Computed values

When a neutral vacancy on the manganese sublattice in MnCs2F2Cl4 (I4/mmm) (calculated in a cell of 36 atoms) is calculated with r²SCAN (remark: doubtful: the cell's symmetry or starting geometry may have kept it from a lower structure), the largest atomic shift in the host crystal is 0.911 Å.
We ran r²SCAN on a neutral C interstitial in Mg6Ir (Cmcm) (42-atom cell) and found that its largest atomic shift in the host crystal is 0.146 Å.
We ran r²SCAN on a neutral Os interstitial in NbOsSb (F-43m) (24-atom cell) and found that its largest atomic shift in the host crystal is 0.091 Å.
We ran r²SCAN on the neutral zinc self-interstitial in ZnNiYSi2 (I-4m2) (calculated in a cell of 25 atoms) and found that its largest atomic shift in the host crystal is 2.126 Å.
When the neutral oxygen self-interstitial in AlYGe2O7 (C2) (calculated in a cell of 33 atoms) is calculated with HSE06, the largest atomic shift in the host crystal is 0.998 Å.
When a neutral boron interstitial in BiSnSe (P3m1) (calculated in a cell of 24 atoms) is calculated with r2SCAN+rVV10, the largest atomic shift in the host crystal is 0.861 Å.
We ran r²SCAN on the neutral carbon self-interstitial in Hf6CN (P-31c) (calculated in a cell of 32 atoms) and found that its largest atomic shift in the host crystal is 0.068 Å.
When a neutral oxygen interstitial in NbCrCN (P4/mmm) (calculated in a cell of 32 atoms) is calculated with GGA-PBEsol, the largest atomic shift in the host crystal is 0.495 Å.